compound	symmetry	case	theory	remark	result	measured
La3AlTiTe7	P63	-	DFT (r2SCAN)	-	average volume per atom 32.2 Å³/atom	-
MgAlSiP3	Cc	(13-3) surface	DFT (r2SCAN)	-	E_surf 0.90 J m-2	-
Ca3WO6	R-3	temperature: 300	Boltzmann equation in r2SCAN+U	-	average κ_lat (r2SCAN+U, 300 K) 6.61 W/mK; lowest directional κ_L at 300 K (r2SCAN+U, phonon BTE) 6.26 W/mK; ratio of κ_ph along the most conductive direction to that along the least conductive (300 K, Boltzmann equation, r²SCAN+U) 1.08; mode-averaged phonon linewidth normalized by frequency at 300 K in r2SCAN with a Hubbard U correction 1.8 %; κ_C/(κ_P + κ_C) at T = 300 K (r2SCAN+U phonon BTE) 6.71 %	-
CsPrS2	R-3m	-	a thermal average over PBEsol's bands (fitted to HSE06's)	-	m*_cond (electrons, HSE06 bands) 0.518 m_0; valence-band conductivity effective mass based on HSE06 bands 1.097 m_0	-
Nb5CoAl2	I4/mcm	-	DFT (PBEsol)	-	modulus of rigidity (G) 46 GPa; Young's modulus 127 GPa	-
Sr2NbWO5N	Pmmm	-	rev-vdW-DF2	-	calculated density 7.04 g/cm3; DOS(E_F) 0.20 per eV per atom	-
CsInSb3As	P1	-	hybrid DFT (HSE06)	-	calculated band-gap energy 1.63 eV	-
Pr2CdSn4	Pnma	-	DFT (r2SCAN)	-	ratio of the second-largest to the largest principal plasma energy 0.92; planar-surface α_s 39 %; luminous transmittance in daylight (10 nm film) 20 %; Q_LSP (−ε′/ε″) at 633 nm 0.10; reflectance at 633 nm 59 %; reflectance contrast between polarisations at 633 nm 4 points	-
KSr3Ta4O12	P4/mmm	(210) surface plane	DFT (r2SCAN)	-	E_surf 1.26 J m-2	-
Ca3AlSb3	Pnma	-	r2SCAN's bands fitted to HSE06's (with spin-orbit coupling)	-	energy gap E_g of the band structure used, at the HSE06+SOC level 0.56 eV	-
Li2Hf6CON6	Fm-3m	-	DFT (r2SCAN)	-	width of the transparency window above the lowest plasmon 0.82 eV; width of the hyperbolic energy window 0.00 eV; C*_ab 26; perceptual lightness L* 40; CIELAB a* -5; b* component in CIE L*a*b* color space -25	-
Ti4Ir3	I4/mmm	-	DFT (r2SCAN)	the magnetic order is undecided	maximum local magnetic moment 0.17 μ_B; μ_0M_s 0.07 T; magnitude of the spin polarisation P at the Fermi energy 16 %; energy change from FM to the most stable non-FM ordering 1 meV per magnetic atom	-
DyBO3	R-3c	temperature: 300	DFT (r2SCAN)	-	r2SCAN BTE lattice thermal conductivity along c at 300 K 4.55 W/mK	-
MgAl2SiP4	Pmc21	-	hybrid DFT (HSE06)	-	calculated band-gap energy 2.50 eV	-
cuprous sulfide (Cu2S)	P63/mmc	-	HSE06+D3	-	calculated band-gap energy 0.00 eV	band gap 1.2 eV (hexagonal, p-type)
Cs3Ag	P21/m	-	DFT (r2SCAN)	-	calculated density 2.51 g/cm3; energy relative to the most stable decomposition products 33 meV atom⁻¹; cohesive energy 1.20 eV per atom; DOS(E_F) 0.73 per eV per atom	-
osmium tetraboride (OsB4)	P42/nmc	(001) surface plane	DFT (r2SCAN)	-	E_surf 2.33 J m-2	-
LiMn3AsTe3	R3m	-	DFT (r2SCAN)	-	modulus of rigidity (G) 8 GPa; Young's modulus 21 GPa	-
LiBiSe2	R-3m	-	HSE06 with spin-orbit coupling where it matters, over all directions	-	conduction-band effective mass 0.24 m_0	-
Y4InN3	P63/mmc	-	r2SCAN, harmonic	-	r2SCAN frequency of the lowest optical mode at Γ (negative values denote imaginary frequencies) 36 cm-1; r2SCAN maximum zone-center phonon frequency without the nonanalytic correction 509 cm-1; lowest wavenumber of the cell-doubling phonons calculated with r2SCAN (negative if imaginary) 21 cm-1; largest-magnitude imaginary frequency in the r2SCAN phonon spectrum (shown as negative, 0 if none) 0 cm-1; maximum phonon wavenumber at the r2SCAN level 514 cm-1; r²SCAN mean phonon frequency 251 cm-1	-
ZnFeO(PO4)	Cc	(111) surface	r2SCAN+U	perhaps lowered by a distortion	E_surf 0.88 J m-2	-
nitrogen oxide trifluoride (NOF3)	R3m	-	BSE on r2SCAN	-	O K-edge XLD 7.12 Mb; BSE depth of the lowest-energy O K-edge XAS peak below the CBM 5.3 eV	-
MoS2	P63/mmc	-	HSE06+D3	-	calculated E_g^dir 2.27 eV; calculated electronic band gap E_g with SOC included 1.22 eV; calculated density 5.33 g/cm3; energy relative to the most stable decomposition products -258 meV atom⁻¹	density 4.9 g/cm³ (2H)
TbB3O6	Pbcn	-	hybrid DFT (HSE06)	4f levels left out	calculated E_g^dir 7.28 eV	-